DFT results

amorphous InGaO_x (In/Ga = 1/2), O atom (bonded to 2 Ga at 1.77 to 1.78 Å), melt-quench model no. 6, without defects by HSE06 on r²SCAN geometries (remark: such values missed their lab check; a learned potential made the glass) -> ¹⁷O NMR quadrupolar coupling parameter C_Q -6.91 MHz
amorphous InGaO_x (In/Ga = 1/5), O atom (bonded to 3 Ga; 3.51 Å from the defect) at an O vacancy (charge +2; the missing O was bonded to 3 Ga; nearest metals Ga at 1.7 Å, Ga at 2.1 Å, Ga at 2.2 Å, Ga at 2.5 Å and Ga at 3.3 Å) by DFT-r2SCAN (remark: such values missed their lab check; a learned potential made the glass) -> ¹⁷O NMR quadrupolar coupling parameter C_Q 4.81 MHz, asymmetry η_Q of the quadrupole coupling tensor 0.81
antipolar orthorhombic (Pbca) Hf0.5Zr0.5O2 co-doped with 3.12 cat.% Ba and 6.25 cat.% Ta, 0 GPa, Zr15Hf14Ta2BaO64 quasirandom supercell, single configuration by HSE06 on r²SCAN+rVV10 geometries (remark: not checked against measurements) -> offset of the highest occupied level from that of the polar Pca2_1 phase, aligned at the anions 0.09 eV, conduction-band offset relative to the polar Pca21 phase (anion-aligned) -0.02 eV
single Co adatom on the Mo(110) surface alloy with 25 at.% Pt in the outermost layer by transition-state theory on PBEsol with r²SCAN+rVV10's prefactor (remark: not checked against measurements; functionals disagree on its spin; the added element's arrangement is assumed; the prefactor is assumed, and may be tenfold off) -> per-path rate constant for adatom exchange with a surface atom at 25 °C 0.0052 s⁻¹, per-path rate constant for adatom exchange with a surface atom at 100 °C 5.5 s⁻¹, per-path rate constant for adatom exchange with a surface atom at 250 °C 16000 s⁻¹, per-path rate constant for adatom exchange with a surface atom at 400 °C 1.3e+06 s⁻¹
amorphous In-Ga-Zn-O (In:Ga:Zn = 4:1:1), In atom (bonded to 6 O; 2.66 Å from the defect) at interstitial H (charge -1; as a hydroxyl; nearest metals In at 2.6 Å, In at 2.7 Å, In at 2.7 Å, In at 3.0 Å and In at 3.1 Å) by HSE06 on r²SCAN geometries (remark: such values missed their lab check, which had only other elements; a learned potential made the glass; it may ionize in a larger cell; metals trap two of the electrons, and in HSE06 such forms are almost never as stable as charge +1) -> ¹¹⁵In quadrupole coupling C_Q (eQV_zz/h) -142 MHz
hydroxylated monoclinic HfO2(-111), with 2.3 terminal OH and 2.3 bridging OH per nm², band of the Mo-O stretch of O bonded to Mo (one mode per cell) at the reacting site after the step O-H* + O-MoO2Cl* → (O)2MoO2* + HCl (earlier: MoO2Cl2 binds at O-H and loses Cl as HCl), 1.3 nm² cell by rev-vdW-DF2 (remark: such values missed their lab check in r2SCAN+rVV10; other bonds also changed, which the equation doesn't show; the product may have lower forms) -> band position (harmonic approximation) 983 1/cm
anatase TiO2 with 4 Zn for Ti and 8 Sb for Ti in 12 formula units, lowest arrangement found, stress-free, space group Cm by r²SCAN+rVV10 (remark: not checked against measurements) -> average Sb–ligand bond length 1.986 Å, minimum bond length around Sb 1.894 Å, effective CN of Sb atoms 5.9, Δr_max(Sb) from the ideal site 0.09 Å, average Zn–ligand bond length 2.068 Å, minimum bond length around Zn 1.948 Å
CHC(O)CHC(CH)O(ads) → CHC(O)CC(CH)O(ads) + H(ads) on the Ir(100) surface by RPBE//rev-vdW-DF2 (remark: the barrier may be far too high, as the top wasn't joined to the reactant; no saddle, as the path falls straight to the products) -> ΔE_max of the proposed path vs. adsorbed reactant 0.19 eV
Mn_Si at the (111) twin boundary of MnP-type NiSi, solute on the Si site 1.1 Å away from the interface plane, boundary area of 1.14 nm² per solute atom by DFT-r2SCAN (remark: not checked against measurements) -> segregation energy E_seg (zero: solute substituting in bulk NiSi, negative: bound) 0.37 eV
zinc-blende CdTe (F-43m), Hf on Cd's site, with the pure elements as reservoirs by rev-vdW-DF2 with HSE06 band edges (remark: not checked against measurements) -> ΔH_f (E_F = E_VBM + E_g/2) 0.41 eV, thermodynamically stable charge state at E_F = E_VBM + E_g/2 2 e
gas-phase formation of W(OOH)Br4 and HBr from WBr5 and H2O2 by protonolysis by transition-state theory with Eckart tunneling on PBE0-D3(BJ)//ωB97X-D3(BJ) (remark: the same calculation in ωB97M-V missed its lab check on rates; strong spin-orbit coupling is left out) -> base-10 logarithm of the limiting high-pressure rate constant k_∞ in cm³ molecule⁻¹ s⁻¹ at 100 °C -16.9, base-10 logarithm of the limiting high-pressure rate constant k_∞ in cm³ molecule⁻¹ s⁻¹ at 200 °C -16.4, base-10 logarithm of the limiting high-pressure rate constant k_∞ in cm³ molecule⁻¹ s⁻¹ at 300 °C -16.1, base-10 logarithm of the limiting high-pressure rate constant k_∞ in cm³ molecule⁻¹ s⁻¹ at 400 °C -15.8
P4̅m2 InAlP2 with C at 6.8×10²⁰ cm⁻³ on 3.12% of P sites, ordered-alloy model without spin-orbit coupling, periodic arrangement of neutral dopant atoms, undoped bulk r2SCAN cell dimensions by TASK on r²SCAN geometries (remark: the same calculation in HSE06 missed its lab check) -> conductivity effective mass along c for the undoped host with rigid bands at the same hole concentration 0.723 m_e, m*_opt ⊥ c (rigid-band model of the undoped host at the same hole density) 0.613 m_e